Computed values

When B1 dysprosium monoarsenide is calculated with GGA-PBEsol, the isochoric thermal pressure coefficient γV at 300 K calculated with PBEsol is 2.44 MPa/K.
We ran GGA-PBEsol on Sc₂PtGa₃ (No. 156) and found that its isochoric thermal pressure coefficient γV at 300 K calculated with PBEsol is 2.94 MPa/K.
We ran GGA-PBEsol on antiperovskite Sm₃SnC and found that its isochoric thermal pressure coefficient γV at 300 K calculated with PBEsol is 1.86 MPa/K and its absolute value of the mean linear thermal expansion coefficient at 300 K (PBEsol) is 7.7 ppm/°C.
We ran GGA-PBEsol on LaPdGe₂ (No. 63) and found that its isochoric thermal pressure coefficient γV at 300 K calculated with PBEsol is 3.30 MPa/K.
We ran GGA-PBEsol on Ti₂ZnC MAX phase and found that its isochoric thermal pressure coefficient γV at 300 K calculated with PBEsol is 3.66 MPa/K.
We ran GGA-PBEsol on PaB₂ (No. 191) and found that its isochoric thermal pressure coefficient γV at 300 K calculated with PBEsol is 3.21 MPa/K and its absolute value of the mean linear thermal expansion coefficient at 300 K (PBEsol) is 5.4 ppm/°C.
We ran GGA-PBEsol on GaGe3Si6 (I-4m2) and found that its isochoric thermal pressure coefficient γV at 300 K calculated with PBEsol is 0.74 MPa/K.
We ran GGA-PBEsol on LiNbB4 (P6/mmm) and found that its isochoric thermal pressure coefficient γV at 300 K calculated with PBEsol is 3.38 MPa/K.
When AlB2-type NbB2 (P6/mmm) is calculated with GGA-PBEsol, the isochoric thermal pressure coefficient γV at 300 K calculated with PBEsol is 5.03 MPa/K.
When ThCuPO (No. 129) is calculated with GGA-PBEsol, the isochoric thermal pressure coefficient γV at 300 K calculated with PBEsol is 4.34 MPa/K and the absolute value of the thermal pressure coefficient at 300 K (PBEsol) is 4.34 MPa/K.
We ran GGA-PBEsol on DyNbN2 (P63/mmc) and found that its isochoric thermal pressure coefficient γV at 300 K calculated with PBEsol is 3.96 MPa/K and its absolute value of the mean linear thermal expansion coefficient at 300 K (PBEsol) is 5.3 ppm/°C.
When Ti₂AlB₂ (No. 65) is calculated with GGA-PBEsol, the isochoric thermal pressure coefficient γV at 300 K calculated with PBEsol is 3.77 MPa/K.
When LaI (lanthanum monoiodide) (No. 194) is calculated with GGA-PBEsol, the isochoric thermal pressure coefficient γV at 300 K calculated with PBEsol is 2.31 MPa/K and the (∂T/∂P)_S at 300 K from PBEsol is 10.3 K/GPa.
We ran GGA-PBEsol on BaC₆ (No. 166) and found that its isochoric thermal pressure coefficient γV at 300 K calculated with PBEsol is 1.49 MPa/K.
We ran GGA-PBEsol on ZnAl2S4 (I-42m) and found that its isochoric thermal pressure coefficient γV at 300 K calculated with PBEsol is 0.99 MPa/K.
We ran GGA-PBEsol on Yb₂RhCu₃ (No. 166) and found that its isochoric thermal pressure coefficient γV at 300 K calculated with PBEsol is 4.51 MPa/K.